Calculated properties

Q: What does ωB97X-D3(BJ) give for the reactant-side complex on the gas-phase abstraction pathway from Al(CH3)3 + F to Al(CH2)(CH3)2 + HF (doublet spin state)?
A: The r(C–H) of the scissile bond is 1.09 Å, the MBO of the C–H bond that breaks in the reaction is 0.95, the separation of the fluorine and hydrogen atoms between which the reaction forms a bond is 3.01 Å and the Mayer bond order (MBO) of the F–H bond created during the reaction is 0.00.

Q: What does ωB97X-D3(BJ) give for the transition state of the gas-phase abstraction Hf(N(CH3)2)4 + CH3 → Hf(CH3NCH2)(N(CH3)2)3 + CH4 (doublet reaction channel)?
A: The length of the breaking C–H bond is 1.27 Å, the bond order (Mayer) of the C–H bond undergoing cleavage is 0.61, the length of the forming C–H bond is 1.47 Å and the forming-bond C-H Mayer BO is 0.43.

Q: What does ωB97X-D3(BJ) give for the reactant complex of the gas-phase abstraction Ru(CH2CHCHCH2)(PhEt) + O → Ru(cyclo[C(CHCH3)CHCHCHCHCH])(CH2CHCHCH2) + OH (triplet; PhEt: ethylbenzene)?
A: The r(C–H) of the scissile bond is 1.10 Å, the MBO of the C–H bond that breaks in the reaction is 0.94, the separation of the oxygen and hydrogen atoms between which the reaction forms a bond is 2.62 Å and the Mayer bond order (MBO) of the O–H bond created during the reaction is 0.00.

Task: estimate the ωB97X-D3(BJ) result for the abstraction reaction Nb(CH3O)5 + CH3 → Nb(CH3O)4(HCHO) + CH4 in the gas phase.
Answer: internuclear separation of the reacting C–H bond in the first reactant 1.10 Å, Mayer bond order in reactant 1 of the C–H bond involved in the reaction 0.96, Hirshfeld charge of Nb in the first reactant 1.00 e and Hirshfeld partial charge on C at the reaction center of the first reactant -0.03 e

Q: What does ωB97X-D3(BJ) give for the transition state of the gas-phase abstraction Co(Me-amd)2 + OH → Co(CH3NC(CH2)NCH3)(Me-amd) + H2O (quintet path; Me-amd: N,N'-dimethylacetamidinate)?
A: The length of the breaking C–H bond is 1.48 Å, the bond order (Mayer) of the C–H bond undergoing cleavage is 0.44, the length of the forming O–H bond is 1.17 Å and the forming-bond O-H Mayer BO is 0.53.

Q: What does ωB97X-D3(BJ) give for the gas-phase abstraction Pt(MeCp)(CH3)3 + O → Pt(MeCp)(CH2)(CH3)2 + OH?
A: The internuclear separation of the reacting C–H bond in the first reactant is 1.10 Å, the Mayer bond order in reactant 1 of the C–H bond involved in the reaction is 0.96, the Hirshfeld charge of Pt in the first reactant is 0.49 e and the Hirshfeld partial charge on C at the reaction center of the first reactant is -0.22 e.

Q: What does ωB97X-D3(BJ) give for the gas-phase Ga(CH3)3 + NH2 → Ga(CH2)(CH3)2 + NH3 abstraction transition state (doublet reaction channel)?
A: The length of the breaking C–H bond is 1.36 Å, the bond order (Mayer) of the C–H bond undergoing cleavage is 0.54, the length of the forming N–H bond is 1.39 Å and the forming-bond N-H Mayer BO is 0.36.

Q: What does ωB97X-D3(BJ) give for the gas-phase abstraction Ru(C6H6)(chd) + O → Ru(cyclo[CH2CHCHCHCHCH])(C6H6) + OH (chd: 1,3-cyclohexadiene)?
A: The internuclear separation of the reacting C–H bond in the first reactant is 1.10 Å, the Mayer bond order in reactant 1 of the C–H bond involved in the reaction is 0.94, the Hirshfeld charge of Ru in the first reactant is 0.32 e and the Hirshfeld partial charge on C at the reaction center of the first reactant is -0.08 e.

Q: What does ωB97X-D3(BJ) give for Sb(N(CH3)2)3(g) + OH(g) → Sb(CH3NCH2)(N(CH3)2)2(g) + H2O(g)?
A: The internuclear separation of the reacting C–H bond in the first reactant is 1.11 Å, the Mayer bond order in reactant 1 of the C–H bond involved in the reaction is 0.95, the Hirshfeld charge of Sb in the first reactant is 0.45 e and the Hirshfeld partial charge on C at the reaction center of the first reactant is -0.08 e.

Q: What does ωB97X-D3(BJ) give for the reactant complex of the gas-phase abstraction Rh(EtCp)(chd) + CH3 → Rh(cyclo[C(CH2CH2)CHCHCHCH])(chd) + CH4 (doublet; chd: 1,3-cyclohexadiene)?
A: The r(C–H) of the scissile bond is 1.10 Å, the MBO of the C–H bond that breaks in the reaction is 0.96, the separation of the carbon and hydrogen atoms between which the reaction forms a bond is 3.31 Å and the Mayer bond order (MBO) of the C–H bond created during the reaction is 0.00.

Q: What does ωB97X-D3(BJ) give for the gas-phase SiH3N(CH3)2 + NH2 → SiH3N(CH2)(CH3) + NH3 abstraction transition state (doublet reaction channel)?
A: The length of the breaking C–H bond is 1.25 Å, the bond order (Mayer) of the C–H bond undergoing cleavage is 0.66, the length of the forming N–H bond is 1.40 Å and the forming-bond N-H Mayer BO is 0.40.

Task: estimate the ωB97X-D3(BJ) result for the transition state of the gas-phase abstraction Ru(Me-amd)2(CO)2 + CH3 → Ru(CH3NC(CH3)NCH2)(Me-amd)(CO)2 + CH4 (doublet path; Me-amd: N,N'-dimethylacetamidinate).
Answer: length of the breaking C–H bond 1.26 Å, bond order (Mayer) of the C–H bond undergoing cleavage 0.63, length of the forming C–H bond 1.49 Å and forming-bond C-H Mayer BO 0.41

Task: estimate the ωB97X-D3(BJ) result for the transition state of the gas-phase abstraction Si(CH3)4 + CF3 → Si(CH2)(CH3)3 + CHF3 (doublet path).
Answer: length of the breaking C–H bond 1.30 Å, bond order (Mayer) of the C–H bond undergoing cleavage 0.59, length of the forming C–H bond 1.40 Å and forming-bond C-H Mayer BO 0.45

Task: estimate the ωB97X-D3(BJ) result for the transition state of the gas-phase abstraction Hf(CH3O)4 + F → Hf(CH3O)3(HCHO) + HF (doublet path).
Answer: length of the breaking C–H bond 1.32 Å, bond order (Mayer) of the C–H bond undergoing cleavage 0.58, length of the forming F–H bond 1.28 Å and forming-bond F-H Mayer BO 0.33

Task: estimate the ωB97X-D3(BJ) result for the reactant complex of the gas-phase abstraction Rh(EtCp)(chd) + OH → Rh(cyclo[C(CHCH3)CHCHCHCH])(chd) + H2O (doublet; chd: 1,3-cyclohexadiene).
Answer: r(C–H) of the scissile bond 1.10 Å, MBO of the C–H bond that breaks in the reaction 0.94, separation of the oxygen and hydrogen atoms between which the reaction forms a bond 3.28 Å and Mayer bond order (MBO) of the O–H bond created during the reaction 0.00